Formula  Functional  Result
TiBr<sub>4</sub>(ad) + Al(N(CH<sub>3</sub>)<sub>2</sub>)2(ad) → TiBr<sub>3</sub>(ad) + Al(N(CH<sub>3</sub>)<sub>2</sub>)2Br(ad) on Al<sub>3</sub>Ti(110) (Al-terminated)  rev-vdW-DF2  TS Ti···Br distance (bond cleavage) 2.73 Å; forming Al-Br bond distance at the TS 3.07 Å; imaginary frequency of the transition state (magnitude, rigid slab) 39 cm⁻¹; total net Bader charge of the adsorbed species in the TS geometry -2.18 e; zero-point energy correction to the forward activation energy 0.01 eV
dissociation of adsorbed TiNBr into adsorbed TiN and Br on N/Ti-terminated TiN(100)  rev-vdW-DF2  TS Ti···Br distance (bond cleavage) 4.10 Å; imaginary frequency of the transition state (magnitude, rigid slab) 15 cm⁻¹; total net Bader charge of the adsorbed species in the TS geometry -0.70 e; zero-point energy correction to the forward activation energy -0.01 eV
the reaction TiBr4* + Si* → TiBr3* + SiBr* on Si-terminated TiSi(210) (axes b < c < a)  rev-vdW-DF2  TS Ti···Br distance (bond cleavage) 3.29 Å; forming Br-Si bond distance at the TS 2.36 Å; imaginary frequency of the transition state (magnitude, rigid slab) 57 cm⁻¹; total net Bader charge of the adsorbed species in the TS geometry -0.79 e; zero-point energy correction to the forward activation energy 0.00 eV
surface reaction Al(CH<sub>3</sub>)<sub>2</sub>* + TiBr<sub>4</sub>* → Al(CH<sub>3</sub>)<sub>2</sub>Br* + TiBr<sub>3</sub>* on the Al-terminated γ-TiAl(110) surface  rev-vdW-DF2  TS Ti···Br distance (bond cleavage) 4.12 Å; forming Al-Br bond distance at the TS 3.04 Å; imaginary frequency of the transition state (magnitude, rigid slab) 37 cm⁻¹; total net Bader charge of the adsorbed species in the TS geometry -2.10 e; zero-point energy correction to the forward activation energy 0.00 eV